compound	case	functional	remark	result
Ge(111), with one H on each top Ge atom	etch step (*Ge)2GeH2 + H(g) → (*Ge)GeH3 + *Ge• (H• breaking the Ge-Ge back bond; once the site has reacted with 1 H2), 1.25 nm² cell	r2SCAN+rVV10	includes the relief of any strain from the step before	ΔZPE of reaction, from isolated reactants to product 0.19 eV
bare Si(111)-(2×2) surface with adatoms	reaction H2Se(g) → SeH* + H* (dissociative adsorption; SeH goes to the Si adatom and H to the Si rest atom) at an adatom and the nearest rest atom (bare Si and bare Si), 1.54 nm² simulation cell	r2SCAN+rVV10	-	ΔZPE of reaction (separated reactants → product) 0.09 eV